Simulation summary

Crystal	Space group	Functional	Bulk modulus [GPa]
orthorhombic IrAlO₄	Pmmn	MACE-MPA-0 (machine-learned potential)	194